DFT-r2SCAN predicts that WZrS2Te2 [P-6m2] (+1% biaxial strain in the (0001) plane) has a computed E_g of 0.00 eV. DFT-r2SCAN gives La2AlAs3 [P-6m2] a computed E_g of 0.00 eV. DFT (LDA) predicts that Al3Ga2Sb5 [Imm2, No. 44] ((100)-plane biaxial strain: -0.75%) has a computed E_g of 0.70 eV. vdW-DF-cx predicts that Fe2V3Nb3 [R3m, No. 160] (keeping the Nb3V3Ru2 lattice) has a computed E_g of 0.00 eV. WC gives Ga2B3P5 [Imm2, No. 44] (+2.4% [001] uniaxial strain) (remark: doubtful: the gap is so narrow that the bands may be crossed or inverted) a computed E_g of 0.09 eV. GW (G₀W₀@PBE) gives Ge3SiO8 [R-3, No. 148] (+1.6% [1-100] uniaxial strain) a computed E_g of 2.94 eV. PBE0@PBE predicts that Al2AsSb [R3m] has a computed E_g of 1.71 eV. RPBE predicts that Cu3Ru [R-3m, No. 166] has a computed E_g of 0.00 eV.